Calculated properties

Zn5SSe4 (R3m), -1.2% biaxial strain in the (11-20) plane by DFT-PBEsol → frequency of the lowest Γ-point optical mode (negative values denote imaginary frequencies) 37.26 cm⁻¹
WMo₃ (Immm, no. 71) by DFT-PBEsol → frequency of the lowest Γ-point optical mode (negative values denote imaginary frequencies) 138.2 cm⁻¹, electron-phonon coupling parameter 0.381, conduction-electron mean free path at 300 K 13.72 nm
NaSr₂LaSe₄ (P2/m, no. 10) by PET-OMAD-S (machine-learned potential) → frequency of the lowest Γ-point optical mode (negative values denote imaginary frequencies) 50.29 cm⁻¹
MgLa₂HfO₆ (R3, no. 146) by DFT-PBEsol → frequency of the lowest Γ-point optical mode (negative values denote imaginary frequencies) 25.30 cm⁻¹, mean electronic dielectric constant ε_∞ 4.767, n_∞ (orientational average) 2.183, Δn (n_e − n_o) -0.091
InBiTe₂ (R3m, no. 160) by DFT-PBEsol → frequency of the lowest Γ-point optical mode (negative values denote imaginary frequencies) 48.16 cm⁻¹
SrMgPdGe2 (I-4m2), +1.5% shear strain between [100] and [001] by DFT-HSE06 → frequency of the lowest Γ-point optical mode (negative values denote imaginary frequencies) 87.61 cm⁻¹
NaBiZr₂O₆ (Imm2, no. 44) by r²SCAN+D3(BJ)-ATM → frequency of the lowest Γ-point optical mode (negative values denote imaginary frequencies) 15.11 cm⁻¹, mean electronic dielectric constant ε_∞ 5.002, n_∞ (orientational average) 2.236
Hf₂SbS (R3m, no. 160) by DFT-PBEsol → frequency of the lowest Γ-point optical mode (negative values denote imaginary frequencies) 108.2 cm⁻¹, e-ph resistivity at 300 K (I ∥ ab) 39.34 uOhm cm, 300 K lattice-scattering resistivity along c 37.30 uOhm cm, electron-phonon coupling parameter 0.805, conduction-electron mean free path at 300 K 3.377 nm
Sn3Si7 (R3m) by DFT-PBEsol → frequency of the lowest Γ-point optical mode (negative values denote imaginary frequencies) 41.18 cm⁻¹
A15 Cr₃Si by MACE-MPA-0 (machine-learned potential) → frequency of the lowest Γ-point optical mode (negative values denote imaginary frequencies) 181.2 cm⁻¹
SrLaAuGa (F4̄3m, no. 216), lattice parameters set to CaLaAuGa values by DFT-r2SCAN → frequency of the lowest Γ-point optical mode (negative values denote imaginary frequencies) 67.35 cm⁻¹
CoSnF6 (R-3) by PET-OMat-S (machine-learned potential) → frequency of the lowest Γ-point optical mode (negative values denote imaginary frequencies) 98.37 cm⁻¹